Simulation summary

We ran GGA-PBEsol on In2AuSb3 (space group P-3m1, no. 164) and found that its B0 is 57 GPa.